[r2SCAN+rVV10] a-Si3N4 with 4.3 NH2/nm² and 4.3 NH/nm², reaction N-H* + MoCl5 → N-MoCl4* + HCl at a full inhibitor layer of CF3C2H4SH (bound by CF3C2H4SH + NH2* → C3H4SF3* + NH3; 3.4 per nm²), 1.16 nm² cell (remark: not checked against measurements; its edge-sharing tetrahedra may be unusually reactive; one patch of a glass that a learned potential made; the separated products may be too high; the slab has a lower form): overall reaction energy, separated reactants to separated products = 0.18 eV
[DFT-r2SCAN] 4H-SiC, nearest-neighbor P_Si–O_C pair, in its lowest form at each charge (remark: not checked against measurements): charge-state +2 relaxation volume, Fermi level pinned to the valence band edge = 0.0 Å3, relaxation volume (charge state +2, electron reservoir at the CBM) = 0.7 Å3, biaxial strain coefficient of the formation energy ((001) plane, tensile strain positive) in charge state +2, Fermi energy at the valence-band maximum = -130 meV/%, dE_f/dε for uniaxial stress ∥ [100] (ε > 0 in tension, q = +2, E_F = E_VBM, min. over orientations) = -98 meV/%, formation energy change per unit tensile strain under [100] uniaxial stress, highest value over orientations, q = +2, E_F at the valence band maximum = 40 meV/%
[rev-vdW-DF2] clean Si(111)-2×2 with adatoms, band of the umbrella of SiH3 bonded to Si (one mode per cell) at the reacting site after the step SiH4(g) → SiH3* + H* (at an adatom and the nearest rest atom (bare Si and bare Si)), 1.5 nm² cell (remark: the product may have lower forms): ω_harm = 830 cm^-1
[r2SCAN+rVV10] Mg-substituted polar orthorhombic Hf0.5Zr0.5O2 with Mg on 3.12% of cation sites and 1.56% of the O sites vacant to compensate it, (111) film at 0% biaxial strain, one quasi-random Zr16Hf15MgO63 cell: mean q_B(Mg) = 1.77 e, mean q_B(Hf) = 2.73 e, mean q_B(Zr) = 2.69 e, mean q_B(O) = -1.36 e
[rev-vdW-DF2] CHF3 adsorbed on bare NiSi(010), in the setting Pnma, whose b is the shortest axis, coverage 0.89 per nm², intact (remark: not checked against measurements; the thin slab distorts; the surface is metastable, as it has a lower form): energy of adsorption, negative when adsorption is favorable = -0.17 eV
[transition-state theory on rev-vdW-DF2//r2SCAN+rVV10 (no better than guessing on published processes)] bare TiN(100) against amorphous SiO2 terminated by 4.1 OH per nm², initial uptake of MoCl5 after the inhibitor butanal (100 Pa; a layer with a one-molecule gap in each cell wherever it stays), precursor at 10 Pa (remark: this method missed its lab check on sticking probabilities; first steps on ideal surfaces, not a film's selectivity; one patch of a glass that a learned potential made; the limits are for a further step that takes 1 s or no time; the slab has a lower form; this approach missed its lab check on selectivity; uptake on SiO2 may be too low; uptake on TiN(100) may be too high): lower end of the estimated range of log10 of the TiN(100) versus SiO2 uptake-rate ratio at 550 °C = -0.2, upper-bound log10 uptake-rate ratio TiN(100)/SiO2 at 550 °C = 2.8
[DFT-PBEsol] Sr3Ag2 (R-3), r2SCAN structure: product of bulk resistivity and electron mean free path for current along a, with constant mean free path = 36.0 ×10⁻¹⁶ Ω m², ρλ along the c axis at constant λ = 25.7 ×10⁻¹⁶ Ω m², resistivity × mean free path (constant MFP, based on direction-averaged conductivity) = 31.8 ×10⁻¹⁶ Ω m²
[r2SCAN+rVV10] SiH3(NMe2) adsorbed on bare RuAl(110), coverage 1.00 per nm², intact (remark: at best metastable, as a reacted form is lower in r2SCAN+rVV10): minimum N-Ru distance between adsorbate N and surface Ru = 2.31 angstrom, largest Δr(Si–N) upon adsorption = 0.075 angstrom, largest Δr(C–N) upon adsorption = 0.037 angstrom